First-principles data

InAl3P2As2 (space group R3m)
functional: PBEsol
mean electron effective mass: 0.33 electron masses

CdO₃Sn (space group C2/m)
functional: r²SCAN
mean electron effective mass: 0.21 electron masses

alpha-Si3N4 (space group P31c)
functional: vdW-DF-cx
mean electron effective mass: 0.67 electron masses
experiment: Si3N4 (amorphous): electron mass = 0.5 m_e (film, approximate value)

Ge₂SbTe₅Y (space group P3m1)
functional: LDA
mean electron effective mass: 0.34 electron masses

ScCdInO4 (space group Imma), -3% uniaxial strain along [100]
functional: r²SCAN
mean electron effective mass: 0.29 electron masses

orthorhombic tridymite (O₂Si) (space group C222₁), +1.5% uniaxial strain along [010]
functional: r²SCAN
mean electron effective mass: 0.55 electron masses
experiment: O2Si (amorphous): electron mass = 0.5 m_e (film, tunnelling effective mass, thermally grown thin oxide, Fowler-Nordheim tunnelling)

HfSn5N8 (space group F-43m)
functional: PBE
mean electron effective mass: 0.13 electron masses

GeN₈Si₄Sn (space group Pm), +2.4% biaxial strain in the (001) plane
functional: PBE
mean electron effective mass: 0.37 electron masses